Computed values

- amorphous indium-zinc oxide (5:1 In:Zn), In atom (bonded to 6 O; to 5 O without the defect; 2.62 Å from the defect) at interstitial H (charge +1; as a hydroxyl; nearest metals In at 2.6 Å, In at 2.7 Å, In at 2.7 Å, In at 2.8 Å and In at 2.8 Å): DFT-r2SCAN (remark: such values missed their lab check, which had only other elements; a learned potential made the glass) nuclear quadrupole interaction constant C_Q(¹¹⁵In) -195 MHz, η_Q 0.86
- AlN (aluminum nitride), Mo_Al, charge -1, spin 2, about C1 symmetry, nucleus: Mo with 4 N at 2.11 to 2.18 Å, part of the defect and with the most spin: DD-PBE0 on HSE06 geometries (remark: transition-metal guests' couplings missed their lab check; the orbital term is left out, and may be large) A_iso(⁹⁵Mo) 53.5 MHz, anisotropic ⁹⁵Mo hyperfine constant b (A∥ = a + 2b) 8.76 MHz
- Mo(110), with half a layer of O in threefold hollows (2×1), F atom (bonded to 2 Mo of the surface) of reacted ClF3 (split into Cl (on Mo) and 3 × F (on Mo)), coverage 0.89 per nm²: r²SCAN+rVV10 (remark: other products may be lower) d_min(F_ads–Mo_surf) 2.07 Å, length of the longest bond from fluorine to surface molybdenum 2.14 Å, height above the topmost non-hydrogen atom of the adsorbate-free surface 0.5 Å
- o-HfO2 in Pca21, O_i–O_i complex, charge +2, at a 3-fold site of O, C1 symmetry, local vibrational mode: the 2nd highest of 3, mainly a stretch of O-O: DFT-r2SCAN (remark: its lab check passed, but had no case like this) harmonic ν̃(¹⁸O) − ν̃(¹⁶O) with a nearby O and the O with the shortest nearest-neighbour distance of the defect's 3 both substituted -25.7 cm⁻¹, harmonic mode shift Δν upon ¹⁸O labeling of one ¹⁶O site 1.47 Å away from the defect O -24.5 cm⁻¹
- ordered Mg0.5Zn0.5Se in P-4m2, Cr_Mg, chemically ordered alloy: DFT-HSE06 nearest-neighbour Cr–Se distance, charge state +1 2.43 Å, displacement of Cr from the lattice site in charge state +1 0.05 Å
- α-cristobalite SiO2(101) with 4.9 single silanols per nm², band of the skeletal bend at CH bonded to two C and Hf (the lower in wavenumber of 2 such; 4 modes per cell) at the reacting site before the step O-Hf(C5H5)2Cl* + H2O → O-Hf(C5H5)2(OH)* + HCl (earlier: HfCp2Cl2 binds at O-H and loses Cl as HCl), 1.6 nm² cell: rev-vdW-DF2 (remark: not checked against measurements) IR band intensity per simulation cell (electric field along the surface normal) 0.6 km/mol
- silicon-rich hydrogenated amorphous silicon nitride (SiN:H) with 13% H (modelled as Si52N56H16), one triplet O2 molecule: rev-vdW-DF2 on r²SCAN+rVV10 geometries (remark: not checked against measurements; the glass is a bond-switching model; the search can miss sites where the gas takes an electron or reacts) E_sol (most stable site, vs. free gas, < 0 if bound, median of 5 cells) -0.12 eV
- Cu(acac)2(g) + O(g) → Cu(CH3C(O)CHC(CH2)O)(acac)(g) + OH(g), acac: acetylacetonate: PW6B95-D3(BJ)//ωB97X-D3(BJ) (remark: the same calculation in ωB97M-V missed its lab check on activation energies) enthalpic barrier on the quartet potential energy surface at 298 K with respect to infinitely separated reactants 6.2 kJ mol⁻¹
- elementary step AlFI2* + * → AlFI* + I* on NiAl(100) with Al termination: harmonic transition-state theory on rev-vdW-DF2 (remark: this method missed its lab check on barriers; no saddle, as the path falls straight to the products) decadic logarithm of the forward rate coefficient in s⁻¹ at 200 °C 13.0, decadic logarithm of the forward rate coefficient in s⁻¹ at 300 °C 13.1, decadic logarithm of the forward rate coefficient in s⁻¹ at 400 °C 13.0, common logarithm of the rate constant of the back reaction in s⁻¹ per site, at 300 °C and unit coverages 11.3, log10 of the reaction probability per incident gas molecule at 300 °C 0.0
- gaseous Ru(EtCp), name: (ethylcyclopentadienyl)ruthenium: binary-encounter-Bethe (BEB) theory on G0W0 levels//ωB97X-D3(BJ) (remark: not checked against measurements) electron-impact total ionization cross section (TICS) at 8 eV 1.13 Å², electron-impact total ionization cross section (TICS) at 10 eV 2.85 Å², electron-impact total ionization cross section (TICS) at 12 eV 4.70 Å², electron-impact total ionization cross section (TICS) at 15 eV 8.15 Å², electron-impact total ionization cross section (TICS) at 20 eV 13.8 Å², electron-impact total ionization cross section (TICS) at 30 eV 21.4 Å²
- amorphous indium-gallium oxide (1:2 In:Ga), Ga atom (with a share of the trapped electrons; neighbours O at 1.87, 1.88 and 1.90 Å; nearest metal In at 2.51 Å; 2.92 Å from the defect) at an O vacancy holding one H (charge -1; as H on metal; the missing O was bonded to 3 Ga; nearest metals Ga at 1.6 Å, Ga at 2.1 Å, Ga at 2.9 Å, In at 3.1 Å and In at 3.4 Å): HSE06 ΔSCF on r²SCAN geometries (remark: not checked against measurements; a learned potential made the glass; metals trap two of the electrons, and in HSE06 such forms are almost never as stable as charge +1; includes a lasting rearrangement of the glass; without the cell's charged background, about 0.2 eV higher per unit of positive charge) Ga 2p core-level shift (CLS) from the mean Ga binding energy in the pristine film -0.07 eV
- α-Al2O3 in R-3c, F on O's site next to Hf on Al's site, charge +1, spin 1/2, about C1 symmetry: DD-PBE0 on HSE06 geometries total net spin on aluminum atoms 0.14 electrons, total net spin on fluorine atoms 0.10 electrons, total net spin on hafnium atoms 0.54 electrons, total net spin on oxygen atoms 0.21 electrons